{"formula": "(10-13)-oriented ZrPtP surface", "sg": "P63/mmc", "xc": "r2SCAN", "E_surf [J/m2]": 1.4}